{"formula": "TiSi2 (Strukturbericht C54), (011) twin boundary, Ta on Ti site", "case": "substituting on the most compressed Ti site, one solute atom per 1.13 nm², with a the shortest axis and c the longest", "xc": "r2SCAN", "remark": "not checked against measurements", "segregation energy relative to a substitutional site in bulk TiSi2 (negative = favorable segregation) [eV]": 0.07}
{"formula": "α-cristobalite SiO2 (101) with silanol number αOH = 4.9 nm⁻² (single silanols)", "case": "N atom (in C8H23HfN4; bonded to N, 2 C and Hf) of the adsorbed product of the step O-Hf(NEtMe)3* + Me2NNH2 → O-Hf(NEtMe)2(NHNMe2)* + HNEtMe (earlier: Hf(NEtMe)4 binds at O-H and loses NEtMe as HNEtMe), coverage 0.61 per nm²", "xc": "r2SCAN+rVV10", "remark": "the product may have lower forms", "bond distance R(N–N) [Å]": 1.46, "N-C bond length (min) [Å]": 1.46, "longest N-C bond distance [Å]": 1.47, "internuclear distance of the nitrogen-hafnium bond [Å]": 2.35, "height relative to the topmost heavy atom of the surface before adsorption [Å]": 2.4}
{"formula": "uncovered Ru(0001) surface", "case": "reaction N2H4 → NHNH2* + H* (dissociative adsorption), 1.01 nm² cell", "xc": "transition-state theory on r2SCAN+rVV10", "remark": "this method missed its lab check on barriers", "log k (base 10, s⁻¹) referenced to the adsorbed state, T = 100 °C": 3.8, "log k (base 10, s⁻¹) referenced to the adsorbed state, T = 200 °C": 5.8, "log k (base 10, s⁻¹) referenced to the adsorbed state, T = 300 °C": 7.1, "log k (base 10, s⁻¹) referenced to the adsorbed state, T = 400 °C": 8.1}
{"formula": "wurtzite BeO", "sg": "P63mc", "case": "C on O's site, in the growth that favours it most, with chemical potentials relative to the elements of 0 eV for C and -5.53 eV for O", "xc": "r2SCAN with HSE06 band edges", "remark": "not checked against measurements", "defect formation energy at the valence band maximum (q = +1) [eV]": 2.14, "defect formation energy at the valence band maximum (q = 0) [eV]": 5.26, "defect formation energy at the valence band maximum (q = -1) [eV]": 9.63, "defect formation energy at the valence band maximum (q = -2) [eV]": 14.78, "formation energy (EF = Eg/2) [eV]": 4.84}